Cs2CdPbI6 in Fm-3m, cubic
functional: PET-MAD-S 1.6 (machine-learned potential)
bulk modulus B: 18 GPa